Simulation summary

PbSbAsO6 (P312) by DFT (PBEsol) -> longitudinal wave velocity of the polycrystalline aggregate 5.170 km/s, aggregate shear-wave velocity VS 2.741 km/s, elastic Debye temperature θD 380.8 K
RbHg2 (Imma), (100) surface, 10.6 Å film by DFT (PBE) -> density of states N(E) averaged over approximately EF ± 0.2 eV 0.553 states/eV per atom
TiNbO4 (P21/c), (001) slab, 5.1 Å thick by DFT (PBE) (remark: doubtful) -> net spin moment 0.17 μB/atom
NiPd (P-3m1) by DFT (PBE) -> density of states N(E) averaged over approximately EF ± 0.2 eV 1.986 states/eV per atom, ⟨vF⟩ 1.970 10⁵ m/s, spin polarization around the Fermi energy -75.72 %, highest spin moment of any atom 0.817 μB
TaTi2SnSe8 (P2/m), neutral Li_i, 24-atom simulation cell by PBE+D3(BJ) -> density of states N(E) averaged over approximately EF ± 0.4 eV 0.382 states/eV per atom
Sr2GaTaO6 (I4/m), N_O (6-fold site), site fraction 1/24 by DFT (r2SCAN) (remark: doubtful: it includes the strain energy of another functional's geometry) -> energy of substitution 5.55 eV
ordered Zr0.5Ti0.5GeSi (C2), (100) slab, 6.6 Å thick by DFT (LDA) -> work function φ 4.35 eV
InGaAlAs3 (Pm) by DFT (PBEsol) -> atomic volume 24.5 Å³ per atom